Crystal  System  Method  Remark  Si incorporation energy with uptake of α-cristobalite SiO2 and release of monoclinic HfO$_2$ [eV per Si]  Change in E$_{vac}$(dopant side) − E$_{vac}$(far side) due to doping [eV]
a free-standing (-111) film of 6 cation layers cut from monoclinic (P21/c) Hf0.5Zr0.5O2  Hf and Zr in alternate planes, 2×1 cell, bare, doped with 1 Si for Hf per 88 Å² cell, dopants in the second cation layer  r2SCAN+rVV10  not checked against measurements  2.165  -0.17